Simulation summary

formula, symmetry, case, functional, remark, result, observed
CaAlSiH, P3m1, -2% biaxial strain in the (0001) plane, PBEsol+D3, -, volume per atom 16 Å³ per atom, -
Pt, Fm-3m, -, DFT-PBEsol, -, length of lattice vector a 3.918 Å; ρ_calc 21.55 g/cc; average nearest-neighbor distance 2.770 Å, "a = 3.923 Å (fcc, 298 K, X-ray diffraction), density = 21.5 g/cm³ (cubic, 298 K)"
WMoC, "R3m, rhombohedral", -, DFT (r2SCAN), doubtful: it includes the strain energy of another functional's geometry, formation energy from the elements -0.1 eV atom⁻¹, -
YSc2InN4, Cmmm, -, DFT-PBEsol, -, formation energy from the elements -1.4 eV atom⁻¹, -